Calculated properties

- bare monoclinic ZrO2(-111), surface Zr atom (bonded to 7 O, and to O of the adsorbate; 1.5 Å below the adsorbate-free surface's top heavy atom) beside intact adsorbed O3, coverage 0.75 per nm²: PBEsol ΔSCF on r2SCAN+rVV10 geometries (remark: its lab check passed, but had no case like this; less sure for a transition metal in a compound) EB(Zr 3d5/2) − EB(substrate Zr 3d5/2) 0.00 eV